DFT results

Within DFT-r2SCAN, monoclinic Mn2Pd2Au (space group C2/m, no. 12) is found to have a mean Bader basin volume V_Bader of Mn of 11.4 Å^3, a mean Bader basin volume V_Bader of Pd of 17.2 Å^3 and a mean Bader basin volume V_Bader of Au of 19.5 Å^3.

monoclinic DySc2In3Te6 (space group C2/m, no. 12) was studied in r²SCAN+rVV10, where its DOS(EF) (with SOC) equals 0.11 per eV per atom.

1T-CrS2 was studied in r²SCAN+rVV10, where its Cr-3d N(EF) per eV per Cr atom equals 0.63 and its S-3p N(EF) per eV per S atom equals 0.44.

Within DFT-r2SCAN, monoclinic ordered Mg0.5Zn0.5Mn2S4 (space group C2/m, no. 12) is found to have an EFG tensor eigenvalue Vzz for Mg of -0.33 ×10²¹ V/m², an asymmetry parameter η of the Mg EFG tensor of 0.35, a magnitude of CQ(Mg) of 1.61 MHz, a highest ν_NQR(Mg) of 0.470 MHz, an EFG tensor eigenvalue Vzz for Zn of -0.98 ×10²¹ V/m² and an asymmetry parameter η of the Zn EFG tensor of 0.09.

orthorhombic Sr3Ag2Sn2 (space group Pbcm, no. 57) was studied in DFT-r2SCAN, where its mean atoms-in-molecules (AIM) charge on Sr equals 1.34 e, its mean atoms-in-molecules (AIM) charge on Ag equals -0.69 e and its mean atoms-in-molecules (AIM) charge on Sn equals -1.31 e.

Within r²SCAN+rVV10, rhombohedral Cs5AgAs2 (space group R-3m, no. 166) is found to have a conduction-band effective mass of 0.53 m₀.

LiCe2O2S2 (space group C2/m) was studied in DFT-r2SCAN, where its local magnetic moment on Ce equals 0.50 μ_B and its local magnetic moment on S equals -0.04 μ_B.

rhombohedral Co3NiSb12 (space group R-3, no. 148) was studied in DFT-r2SCAN, where its atomic volume equals 23 Å³ per atom.

Within r²SCAN+U, orthorhombic SnTaV2O8 (space group Cmmm, no. 65) is found to have a DOS(EF) (with SOC) of 0.13 per eV per atom.

hexagonal MoNiP2 (space group P63/mmc, no. 194) was studied in DFT-r2SCAN, where its CIE L* equals 75, its a* (CIELAB colour) equals 2, its yellowness (b*) equals -2 and its CIELAB chroma C* equals 3.

Within DFT-r2SCAN, ScZr5 (space group P-62m) is found to have a Sc 3d orbital occupancy per atom of 1.8, a Sc 3d-band center vs. EF (occupied states) of -1.20 eV, a Zr 4d orbital occupancy per atom of 3.1 and a Zr 4d-band center vs. EF (occupied states) of -1.36 eV.

cubic MgNi4Cu (space group F-43m, no. 216) was studied in DFT-r2SCAN, where its ΔHf equals 0.0 eV/atom.